- 4H-carborundum, P at an interstitial site, 4H, q = +3: DFT (PBEsol) (remark: from a small supercell, whose images affect the defect strongly) distance between P and its 3 nearest C neighbours 1.83 Å, distance between P and its 3 nearest Si neighbours 2.33 Å, interatomic distance r between P and its 4th–6th closest Si atoms 2.38 Å